Crystal; Case; Theory; Remark; Mean internuclear distance r of the bonds taking part in the stretch [Å]
Si0.5Ge0.5(001)-2×1 (clean); band of the symmetric C-H stretch of CH3 bonded to Si (one mode per cell) at the reacting site after the step SiH3CH3(g) → SiH2CH3* + H* (at the two atoms of one dimer (bare Si and bare Si)), simulation cell of 2.5 nm²; rev-vdW-DF2; the product may have lower forms; 1.102